formula & symmetry & system & theory & remark & result \\
\hline
Co3ZnGa2 & P4/mmm & Al substituting for Co (next to 8 Ga), 1 in 12 & DFT-PBEsol & - & a-axis length 2.886 Å; cell length c 8.435 Å; average distance from the dopant site to its 8 nearest neighbors 2.599 Å; change in average atomic volume 2.863 % \\
Ba2IrPt3Ge4 & P-4m2 & Sr substituting for Ba, 1 in 8 & DFT-r2SCAN & - & density of states within about 0.4 eV of the Fermi energy 0.531 states/eV per atom \\
ordered Cs1.5Rb0.5S & P-4m2, no. 115 & neutral missing S atom, 24 atoms per supercell & r²SCAN+D3(BJ) & - & calculated largest energy gap near the Fermi level 1.644 eV; calculated E_gap (HOMO-LUMO) 0.556 eV \\
(110)-oriented NiRuSc2 surface & P4/mmm, no. 123 & slab thickness = 11.2 Å & DFT-PBEsol & - & electron work function 3.98 eV \\
Zr2FeNi9 & P4/mmm & neutral Zr-on-Ni antisite (site 4 of 4), 48-atom cell & SOGGA11 & - & density of states within about 0.4 eV of the Fermi energy 0.590 states/eV per atom; DOS spin polarization near E_F -27.28 %; total spin magnetic moment of the cell 16.35 μ_B; highest spin moment of any atom 2.873 μ_B \\
AlAgRuMo5 & Pmm2, no. 25 & - & DFT-HSE06 & - & density of states within about 0.4 eV of the Fermi energy 0.449 states/eV per atom \\
Cr2TeO6 & - & (001) surface slab, slab thickness of about 9 Å & rMGGAC & - & total magnetic moment per atom 0.44 μB per atom \\
calcium orthostannate & Pbam, no. 55 & H replacing O (5-fold site), 1 in every 32 substituted & DFT-HSE06 & doubtful: it includes the strain energy of another functional's geometry & ΔE_sub 5.73 eV \\
RhCr2N & P-6m2, no. 187 & neutral Cr-on-Rh antisite defect, 36 atoms per supercell & DFT-PBEsol & - & density of states within about 0.4 eV of the Fermi energy 0.861 states/eV per atom \\
NiAuAgIn2 & P3m1 & neutral B interstitial, 30-atom cell & vdW-DF2 & doubtful: the cells may differ in a second way, such as a distortion that only some of them made, so their differences needn't come from the stated change & density of states within about 0.4 eV of the Fermi energy 0.433 states/eV per atom \\
MnLiKCl6 & P312, no. 149 & neutral Cl interstitial, 27 atoms per supercell & DFT-HSE06 & - & calculated E_gap (HOMO-LUMO) 0.000 eV; total spin magnetic moment of the cell 10 μ_B; highest spin moment of any atom 3.621 μ_B \\
L21 AlFeCo2 & - & W replacing Co, 1 in every 16 substituted & DFT-PBEsol & - & density of states within about 0.4 eV of the Fermi energy 0.502 states/eV per atom; DOS spin polarization near E_F -11.77 %; total spin magnetic moment of the cell 36.53 μ_B; highest spin moment of any atom 2.758 μ_B \\